DFT results

r²SCAN run on interstitial H in amorphous In-Mg-O with an In/Mg atomic ratio of 5/1, sample #4 (145 atoms), Fermi level at the CBM, relative to ½H2 (remark: a learned potential made the glass; not checked against measurements) finished: formation energy at the most stable site (charge +1) = -1.19 eV, formation energy at the most stable site (charge -1, counting only the hydride at -1) = 1.34 eV, formation energy at the most stable site (charge -1, as a hydroxyl beside two trapped electrons) = 0.59 eV
r²SCAN run on interstitial H in amorphous In-Sn-Zn-O with an In:Sn:Zn atomic ratio of 3:1:2, sample #5 (145 atoms), Fermi level at the CBM, relative to ½H2 (remark: a learned potential made the glass; not checked against measurements; the trap may ionise in a larger cell; includes a lasting rearrangement of the glass) finished: formation energy at the most stable site (charge -1, as a hydroxyl beside two trapped electrons) = 0.34 eV
HSE06 run on interstitial H in amorphous Sn-Zn-O with an Sn/Zn atomic ratio of 1/2, sample #2 (154 atoms), Fermi level at the CBM, relative to ½H2 (remark: a learned potential made the glass; not checked against measurements) finished: formation energy at the most stable site (charge -1, counting only the hydride at -1) = 0.17 eV, formation energy at the most stable site (charge -1, as a hydroxyl beside two trapped electrons) = -0.62 eV
DD-PBE0 run on interstitial H in amorphous In-Ga-Zn-O with an In:Ga:Zn atomic ratio of 2:1:1, sample #5 (171 atoms), Fermi level at the CBM, relative to ½H2 (remark: a learned potential made the glass; not checked against measurements) finished: formation energy at the most stable site (charge -1, counting only the hydride at -1) = 0.35 eV